We ran BEEF-vdW on the (100) face of Au₂Cu₁₃ (#2) (10.7 Å film) (remark: doubtful: it includes the strain energy of another functional's geometry) and found that its E_surf is 1.43 J/m².

We ran r2SCAN meta-GGA on the (100) surface of NbRhPtCu (I-4m2) (3.9 Å film) and found that its average nearest-neighbour interatomic distance is 2.552 Å, its film thickness (nucleus to nucleus) is 2.635 Å and its closest atom–atom distance is 2.434 Å.

We ran mBEEF on Mg4Sc4CoNi (Cmmm) and found that its N(E) within ~0.4 eV of EF is 0.557 states/eV per atom and its electron spin polarization in an energy window around EF is -8.64 %.

We ran HSE06 hybrid DFT on neutral V_{Pd} (site 1 of 3) in Y₂Pd₄ZnSi₃ (#115) (30-atom cell, from the pure elements) (remark: doubtful: it includes the strain energy of another functional's geometry) and found that its formation energy is 2.43 eV.